Calculated properties

Formula, Space group, System, Theory, Remark, Result
Al1 Ga2 Ir3, "P4/mmm, no. 123", -, AM05, -, mean atomic volume 13.6 Å3/atom
F6 Ga1 Sn1 Tl1, "P3, no. 143", -, GGA-PBEsol, doubtful, mean atomic volume 16.9 Å3/atom
calcium fluosilicate (CaSiF6), "Fm-3m, no. 225", -, DFT-LDA, -, ν_VRH 0.328; longitudinal wave speed cL in a polycrystal 6.765 km s⁻¹; isotropic aggregate VS 3.422 km s⁻¹; Debye temperature from elastic constants 467.8 K
In2Ga2BSb5, I-4m2, -, GGA-PBEsol, -, mean atomic volume 28.4 Å3/atom
Hg1 Mg1 Se1 Te1, "Cm, no. 8", on the lattice of MnHgSeTe, GGA-PBEsol, -, highest zone-center phonon frequency of the computed cell 301.2 cm⁻¹
Al1 Bi1 O3, "P4mm, no. 99", at 5 GPa, HSE, -, theoretical E_gap 2.87 eV
Ga1 Ta1, "Cmcm, no. 63", -, MACE-MPA-0 (machine-learned potential), -, ΔHf -0.20 eV atom⁻¹
As1 P1 S4 Ti4, "P2/m, no. 10", -, rVV10, -, ΔHf -1.21 eV atom⁻¹